Computed values

LuAsO4 (I41/a, tetragonal) / a calculation of effective masses (r2SCAN on PBE0's structure, without spin-orbit coupling) / absolute VBM offset between spin channels: 0.00 eV
AlSn2TaO6 (P-31c, trigonal) / a calculation of effective masses (r2SCAN on HSE06's structure, without spin-orbit coupling) / absolute VBM offset between spin channels: 0.00 eV
Li2BaGeO4 (I-42m, tetragonal) / a calculation of effective masses (r2SCAN on HSE06's structure, without spin-orbit coupling) / absolute VBM offset between spin channels: 0.00 eV
ScAlSe3 (Ama2, orthorhombic) / a calculation of effective masses (r2SCAN on HSE06+D3's structure, without spin-orbit coupling) / absolute VBM offset between spin channels: 0.00 eV
KSrBiZrO6 (F-43m, cubic) / a calculation of effective masses (r2SCAN on HSE06's structure, without spin-orbit coupling) / absolute VBM offset between spin channels: 0.00 eV
spinel Mg2GeO4 / a calculation of effective masses (r2SCAN on HSE06's structure, without spin-orbit coupling) / absolute VBM offset between spin channels: 0.00 eV
M'-YTaO4 / a calculation of effective masses (r2SCAN on HSE06's structure, without spin-orbit coupling) / absolute VBM offset between spin channels: 0.00 eV
NaCuZrSe3 (Cmcm, orthorhombic) / a calculation of effective masses (r2SCAN on HSE06's structure, without spin-orbit coupling) / absolute VBM offset between spin channels: 0.00 eV / larger of mean m_e* and mean m_h* at the r²SCAN level: 0.65 m_0